With CCSD(T)//ωB97X-D3(BJ), we obtain for cleavage of the ClF<sub>4</sub>–F bond in gas-phase ClF<sub>5</sub> (remark: not checked against measurements) a bond dissociation energy at 0 K of 1.76 eV. With optB88-vdW//rev-vdW-DF2, we obtain for the surface reaction Al(CH<sub>3</sub>)ClI_ads → AlClI_ads + CH<sub>3</sub>_ads on Al<sub>3</sub>Ti(110), Al termination (remark: the same calculation in rev-vdW-DF2 missed its lab check) an intrinsic activation energy of the surface step, from the adsorbed reactant of 0.34 eV and an apparent activation energy relative to the gas-phase reactant of -1.53 eV.